compound; symmetry; method; result
CsKBiF6; P-31c; r2SCAN; "me* (∥ ab) 33 m0; c-axis electron effective mass 38 m0"
Cs2AmCl6; I4/mmm; r²SCAN+rVV10; c-axis electron effective mass 4.8 m0
Cs2AgCuF6; I4/mmm; r2SCAN; "me* (∥ ab) 8.9 m0; c-axis electron effective mass 0.56 m0"
TlPdTc2O8; P-1; r2SCAN; "effective mass of electrons at an angle of 2° to the crystallographic b axis 0.61 m0; electron effective mass me* at 12° from the (001) normal 11 m0; me* at 20° from a 25 m0"
AgMgPdF6; C2/c; r2SCAN; "me* along b 3.6 m0; electron effective mass at 4° from [10−1] 4.5 m0; electron effective mass at 29° from [101] 18 m0"
LaCeH2S2; P-6m2; r2SCAN; "me* (∥ ab) 0.71 m0; c-axis electron effective mass 0.54 m0"
AgTcO4F; P-1; r²SCAN+rVV10; "electron effective mass me* at 13° from the (001) normal 5.5 m0; effective mass of electrons at an angle of 14° to the crystallographic b axis 8.8 m0; me* at 11° from a 28 m0"
Rb3FeSe4; C2; r²SCAN+rVV10; "electron effective mass me* at 30° from the (001) normal 2.0 m0; electron effective mass at 10° from [10−1] 4.6 m0; me* along b 7.8 m0"
TlBaFe2Br8; P1; r²SCAN+U+rVV10; me* along b 9.8 m0
Rb2Hg3UBr6; C2/m; r²SCAN+rVV10; c-axis electron effective mass 9.2 m0
oxygen; Fmmm; r²SCAN+rVV10; "electron effective mass along [100] 2.4 m0; me* along b 2.7 m0; c-axis electron effective mass 5.2 m0"
BaLa3Ti4O12; P1; r²SCAN+U; "electron effective mass at 3° from [1−10] 1.2 m0; electron effective mass at 4° from [110] 1.6 m0; electron effective mass at 2° from the c axis 14 m0"
La6IrBr10; P-1; r²SCAN+rVV10; "effective mass of electrons at an angle of 3° to the crystallographic b axis 12 m0; electron effective mass at 23° from [111] 37 m0"
K5UO6; C2/m; r2SCAN; electron effective mass along [100] 25 m0
Rb2KHg3F12; P-1; r2SCAN; conduction-band effective mass along the [01−1] axis 2.2 m0
Ca5TaN4F2; Amm2; r2SCAN; "c-axis electron effective mass 0.89 m0; electron effective mass along [100] 1.2 m0; me* along b 1.3 m0"
Ba5Bi3; P6_3/mcm; r²SCAN+rVV10; "me* (∥ ab) 0.87 m0; c-axis electron effective mass 0.37 m0"
Rb2CePuSe4; P2/m; r²SCAN+rVV10; "me* along b 7.7 m0; me* at 2° from a 9.6 m0"
(O2)FeF6; P-1; r²SCAN+rVV10; electron effective mass at 5° from [1−11] 46 m0
Cs2AgF6; I4/mmm; r2SCAN; "me* (∥ ab) 4.4 m0; c-axis electron effective mass 36 m0"
CaBiF6; R-3; r2SCAN; "me* (∥ ab) 21 m0; c-axis electron effective mass 29 m0"
CaCuPtO4; C2/c; r2SCAN; "electron effective mass at 6° from the c axis 2.7 m0; me* along b 9.7 m0; effective electron mass at 6° to the a* axis 31 m0"
Sr2AgF6; P-1; r2SCAN; electron effective mass at 11° from [110] 12 m0
CrV2O6; P-1; r²SCAN+U; "electron effective mass at 29° from [110] 2.9 m0; electron effective mass at 26° from [1−11] 5.2 m0; electron effective mass at 13° from [1−1−1] 7.8 m0"